DFT results

[r2SCAN+U+rVV10 shifted to the HSE06 gap] CsCuMnCl5 (C2/c, No. 15): refractive index in the long-wavelength limit = 2.08, ε_inf = 4.33, 589 nm refractive index = 1.52, long-wavelength birefringence = 0.313, optical birefringence at 589 nm = 0.982, direct absorption onset at α = 1 μm⁻¹ = 1.46 eV
[r2SCAN shifted to the HSE06 gap] Li2YAtO6 (R-3, No. 148): refractive index in the long-wavelength limit = 1.96, ε_inf = 3.85, 589 nm refractive index = 2.03, long-wavelength birefringence = 0.005, optical birefringence at 589 nm = 0.003, V-number = 17
[r2SCAN shifted to the HSE06 gap] AgPaV2O8 (P-3m1, No. 164): refractive index in the long-wavelength limit = 2.02, ε_inf = 4.09, 589 nm refractive index = 2.09, long-wavelength birefringence = 0.103, optical birefringence at 589 nm = 0.099, V-number = 22
[r2SCAN+U shifted to the HSE06 gap] double perovskite Sr2NiIrO6 (P2_1/c, No. 14): refractive index in the long-wavelength limit = 2.53, ε_inf = 6.40, 589 nm refractive index = 3.20, long-wavelength birefringence = 0.045, optical birefringence at 589 nm = 0.255, direct absorption onset at α = 1 μm⁻¹ = 2.04 eV
[r2SCAN+rVV10 shifted to the HSE06 gap] Sn2AsP (R3m, No. 160): refractive index in the long-wavelength limit = 3.18, ε_inf = 10.1, 589 nm refractive index = 3.98, long-wavelength birefringence = 0.153, optical birefringence at 589 nm = 0.387, direct absorption onset at α = 1 μm⁻¹ = 1.77 eV
[r2SCAN+rVV10 shifted to the HSE06 gap] HgNp2Br6 (P-31m, No. 162): refractive index in the long-wavelength limit = 1.87, ε_inf = 3.50, 589 nm refractive index = 1.93, long-wavelength birefringence = 0.041, optical birefringence at 589 nm = 0.052, V-number = 21
[r2SCAN+rVV10 shifted to the HSE06 gap] Rb3HfS3 (C2/m, No. 12): refractive index in the long-wavelength limit = 2.38, ε_inf = 5.67, 589 nm refractive index = 1.96, long-wavelength birefringence = 0.884, optical birefringence at 589 nm = 0.913, direct absorption onset at α = 1 μm⁻¹ = 0.96 eV
[r2SCAN+rVV10 shifted to the HSE06 gap] CeHg3Se2F6 (C2/m): refractive index in the long-wavelength limit = 2.23, ε_inf = 4.96, 589 nm refractive index = 2.35, long-wavelength birefringence = 0.261, optical birefringence at 589 nm = 0.310, direct absorption onset at α = 1 μm⁻¹ = 2.78 eV
[r2SCAN shifted to the HSE06 gap] KZnInF6 (P-31c, No. 163): refractive index in the long-wavelength limit = 1.40, ε_inf = 1.97, 589 nm refractive index = 1.41, long-wavelength birefringence = 0.017, optical birefringence at 589 nm = 0.018, V-number = 89
[r2SCAN+rVV10 shifted to the HSE06 gap] C21H25NO6 (P1, No. 1): refractive index in the long-wavelength limit = 1.67, ε_inf = 2.78, 589 nm refractive index = 1.70, long-wavelength birefringence = 0.148, optical birefringence at 589 nm = 0.178, V-number = 27
[r2SCAN shifted to the HSE06 gap with spin–orbit coupling] ThNH (F-43m, No. 216): refractive index in the long-wavelength limit = 2.54, ε_inf = 6.44, 589 nm refractive index = 2.67, V-number = 16, direct absorption onset at α = 1 μm⁻¹ = 3.78 eV, calculated absorption edge offset above Eg = 0.74 eV
[r2SCAN shifted to the HSE06 gap] Sr4F9 (I4/mmm): refractive index in the long-wavelength limit = 1.78, ε_inf = 3.17, 589 nm refractive index = 2.05, long-wavelength birefringence = 0.480, optical birefringence at 589 nm = 1.428, direct absorption onset at α = 1 μm⁻¹ = 1.68 eV